DFT results

Q: What does HSE06 give for a Pb(As) center in GaRh2BaAs in #107 (substitution level 1/5)?
A: The density of states within about 0.4 eV of the Fermi level is 0.249 states/eV per atom.

Q: What does LDA give for a neutral Au interstitial in AuInBi in P3m1 (36-atom cell)?
A: The density of states within about 0.4 eV of the Fermi level is 0.394 states/eV per atom.

Task: estimate the r2SCAN result for IrSr3LiO6 in #167.
Answer: density of states within about 0.4 eV of the Fermi level 0.311 states/eV per atom, spin polarisation near the Fermi level -94.35 % and largest spin moment on one atom 0.957 μB

Task: estimate the r2SCAN result for a Fe(Pt) center (site 2 of 4) in Sn2Pt9Sb in #123 (substitution level 1/18).
Answer: density of states within about 0.4 eV of the Fermi level 0.493 states/eV per atom, spin polarisation near the Fermi level -8.25 %, net spin moment of the cell 2.63 μB and largest spin moment on one atom 3.109 μB

Task: estimate the AM05 result for Al3CoTa2 in #166.
Answer: density of states within about 0.4 eV of the Fermi level 0.754 states/eV per atom

Q: What does LDA+U give for La2RhNi3Si4 in P-4m2?
A: The density of states within about 0.4 eV of the Fermi level is 0.587 states/eV per atom.

Q: What does TM give for Bi3Sc6Te2S in #12?
A: The density of states within about 0.4 eV of the Fermi level is 0.532 states/eV per atom.

Task: estimate the optB88-vdW result for a Zn(Al) center (site 1 of 2) in Al4Cu2NiRu in #38 (substitution level 1/16).
Answer: density of states within about 0.4 eV of the Fermi level 0.310 states/eV per atom

Q: What does r2SCAN+SOC give for a Ga(B) center (site 1 of 3) in Nb2B3 in #15 (substitution level 1/30)?
A: The density of states within about 0.4 eV of the Fermi level is 0.280 states/eV per atom.

Task: estimate the optB88-vdW result for a P(S) center (next to 3 W) in MoWS2Te2 in #11 (substitution level 1/8).
Answer: density of states within about 0.4 eV of the Fermi level 0.374 states/eV per atom

Task: estimate the vdW-DF3-opt2 result for an In(Ge) center (next to 6 Cu and 3 Sc) in CuScGe in #189 (x_In = 16.7%).
Answer: density of states within about 0.4 eV of the Fermi level 0.336 states/eV per atom

Q: What does mBEEF give for a Nb(Si) center in L21 Fe2MnSi (substitution level 1/8) (remark: doubtful)?
A: The density of states within about 0.4 eV of the Fermi level is 0.554 states/eV per atom, the spin polarisation near the Fermi level is 94.15 %, the net spin moment of the cell is 25 μB and the largest spin moment on one atom is 2.888 μB.

Task: estimate the optB88-vdW result for a Pd(Al) center in beta1-AlCu3 in #225 (x_Pd = 25%).
Answer: density of states within about 0.4 eV of the Fermi level 0.312 states/eV per atom

Q: What does r2SCAN give for a Zn(Ga) center in GaIr3Y2 in #166 (substitution level 1/4)?
A: The density of states within about 0.4 eV of the Fermi level is 0.607 states/eV per atom.

Q: What does HSE06 give for CoV11 in #71?
A: The density of states within about 0.4 eV of the Fermi level is 0.944 states/eV per atom.

Q: What does HSE06+D3(BJ) give for Sn3TaS2Se6 in #10?
A: The density of states within about 0.4 eV of the Fermi level is 0.132 states/eV per atom.